* CH3O-precovered (7.9 nm⁻²), Si-terminated TaSi2(10-12) with adsorbed SiH3N(CH3)2, A = 1.53 nm²: rev-vdW-DF2 (remark: the surface itself rearranges; the layer rearranges into a lower form than its reference; an adsorbed state may be short-lived; it may split as it lands; the layer has a lower arrangement that the search missed; the search may have missed a lower arrangement of the layer; may include a further rebuilding of the surface) net Bader charge on the adsorbate 0.01 e, work function change on adsorption -0.07 eV, highest harmonic wavenumber of the adsorbate 2998 cm-1
* near-interface oxygen vacancy in the a-Al2O3/ZnO(11-20) stack, in the ZnO, 0.6 Å away from interface 2, site bonded to 1 aluminum and 3 zinc atoms: HSE (remark: one site in one model; this method missed its lab check; includes rebonding) mass-weighted displacement ΔQ between the charge states (+2/0) 11.7 amu^½ Å
* bare monoclinic HfO2(001), C atom (in C4F4; bonded to F and 2 C) of reacted hexafluorobutadiene (split into C4F4 (on Hf and O) and 2 × F (on Hf)), coverage 0.95 per nm²: r2SCAN ΔSCF on r2SCAN+rVV10 geometries (remark: its lab check passed, but had no case like this; the surface is metastable, as it has a lower form; other products may be lower; less sure, as electrons probably drifted into a level that the hole pulls down) core-level C 1s binding energy (from the vacuum level of the adsorbate-free surface, calibrated to one measured line) 293.13 eV
* 4H-SiC [P63mc], Ca on C's site, 4H polytype, hexagonal (h) C site, charge +3, 1 unpaired electron, Ca relaxed off the site, no free-carrier scattering, 1e20 defects/cm³, averaged over directions: r2SCAN + T-matrix and Boltzmann transport (remark: this method missed its lab check on dopants that give free carriers; the defect's scattering is probably a little low; leaves out scattering by the defect's spin or reorientation; may not be converged in the phonon mesh; rough, as its electronic state depends on the k-points) lattice thermal conductivity at 300 K (with only the defect's force-constant change) 143 W/(m K)
* BAs (F-43m) with Cd on 3.12% of the B sites (1.1×10²¹ cm⁻³), periodic array of neutral dopants, at the undoped r2SCAN lattice, no spin-orbit coupling: TASK on r2SCAN geometries (remark: the same calculation in HSE06 missed its lab check) calculated change in the band gap (undoped host with as many holes in jellium) 0.020 eV, optical effective mass (undoped host with as many holes in jellium) 0.312 m_e, unscreened plasma energy (undoped host with as many holes in jellium) 2.25 eV
* adsorbate-free Ru(0001), band of the scissor of CH2 bonded to C and Ru (mixed with the antisymmetric deformation of CH3 bonded to Pt; C-C stretch of CH2 bonded to C and Ru; one mode per cell) at the reacting site after the step Pt(MeCp)Me3 → C9H15Pt* + H* (Pt(MeCp)Me3 dissociates at a C-H bond of the ring's methyl), simulation cell of 1.0 nm²: GGA-PBEsol (remark: such values missed their lab check in r2SCAN+rVV10; the product may have lower forms) harmonic wavenumber 1405 cm-1
* gaseous SiF2(OH)2, name: difluorodihydroxysilane: binary-encounter-Bethe (BEB) theory on G0W0 levels//ωB97X-D3(BJ) (remark: not checked against measurements) electron energy at the peak of the ionization cross section 104 eV
* the reaction CH3* → CH2* + H* on Al-terminated Al3Ti(110) precovered with 8.6 CH3 per nm², 1.4 nm² cell: harmonic transition-state theory on rev-vdW-DF2 (remark: this method missed its lab check on clean surfaces' barriers; the surface itself rearranges; the layer rearranges into a lower form than its reference; an adsorbed state may be short-lived; the layer has a lower arrangement that the search missed; the layer is metastable; only an estimate, as no saddle converged; may be too fast, as any rise to the separated fragments isn't counted) log10 of the backward rate constant in s⁻¹ (300 °C, per site at unit coverages) 3.2